{"compound": "BeHg3Te3S", "space_group": "R3m", "method": "PET-OMat-S (machine-learned potential)", "polycrystalline shear wave velocity [km s⁻¹]": 1.443, "θD from elastic constants [K]": 154.5}
{"compound": "monoclinic BiIn2LaTe4", "space_group": "P2/m", "system": "+3.6% biaxial strain in the (001) plane", "method": "BEEF-vdW", "E_strain [meV per atom]": 11.93, "direction-averaged in-plane stress σip (positive for tension) [GPa]": 1.374}
{"compound": "trigonal RuInNaH6", "space_group": "P312", "method": "HSE", "conduction-band effective mass [m0]": 0.64}
{"compound": "hafnon (hafnium silicate)", "system": "+1% biaxial strain in the (100) plane", "method": "RS-DDH", "calculated minimum vertical band gap [eV]": 8.413}
{"compound": "MoN2", "space_group": "P-6m2", "method": "B1WC", "calculated band gap Eg [eV]": 1.66}
{"compound": "triclinic Cs2Sb2SeTe3", "space_group": "P1", "method": "GGA-PBEsol", "volume [Å³/atom]": 43.5}
{"compound": "tetragonal Fe2YSiP", "space_group": "I4mm", "method": "SevenNet-l3i5 (machine-learned potential)", "Voigt–Reuss–Hill shear modulus [GPa]": 73.07, "Young's modulus (Voigt–Reuss–Hill average) [GPa]": 187.5, "c11 [GPa]": 253.7, "c12 [GPa]": 99.87, "c13 [GPa]": 97.94, "c33 [GPa]": 206.1}
{"compound": "AlB6N4P3", "space_group": "R3m", "system": "+3% biaxial strain in the (0001) plane, other dimensions held", "method": "GGA-PBEsol", "E_strain [meV per atom]": 23.57, "direction-averaged in-plane stress σip (positive for tension) [GPa]": 13.44}
{"compound": "tetragonal Pt3LaP", "space_group": "P4mm", "method": "GGA-PBEsol", "E_form [eV atom⁻¹]": -1.05}
{"compound": "rhombohedral GaCoF6", "space_group": "R-3", "method": "CHGNet 0.3.0 (machine-learned potential)", "volume [Å³/atom]": 12.4}
{"compound": "orthorhombic BiLi2Rb4Sb", "space_group": "Amm2", "system": "+1.5% uniaxial strain along [001]", "method": "PET-OMat-S (machine-learned potential)", "remark": "without LO-TO splitting", "top zone-centre optical mode [cm-1]": 404}
{"compound": "tetragonal Al3Rh2Ir", "space_group": "P4/mmm", "method": "MS-PBEl", "E_form [eV atom⁻¹]": -1.12}
{"compound": "Ge7Sn3", "space_group": "Imm2", "method": "r²SCAN", "E_form [eV atom⁻¹]": 0.05}
{"compound": "trigonal PtHfSSe3", "space_group": "P3m1", "system": "+1.5% biaxial strain in the (0001) plane", "method": "HSE06+D3", "remark": "without LO-TO splitting", "top zone-centre optical mode [cm-1]": 303}
{"compound": "ZrTi3Ge2", "space_group": "I4mm", "method": "LDA", "remark": "doubtful: it includes the strain energy of another functional's geometry", "E_form [eV atom⁻¹]": -0.71}
{"compound": "tetragonal lithium barium orthosilicate", "space_group": "I-42m", "method": "r²SCAN", "low-frequency dielectric constant": 10.6}